First-principles data

Formula  Space group  Method  Result
Ag2MnF5  No. 15  MS0  computed maximum gap around the Fermi energy 1.555 eV; computed HOMO-LUMO gap 1.555 eV
W2Mo3S5Se5  Cm  r²SCAN+rVV10  cell volume per atom 19 Å^3/atom